First-principles data

[r2SCAN] potassium uranate (K2UO4) (space group I4/mmm, No. 139): shear modulus = 31 GPa, Young's modulus = 80 GPa
[r2SCAN] BaPb(BO3)2 (space group R-3, No. 148): shear modulus = 35 GPa, Young's modulus = 93 GPa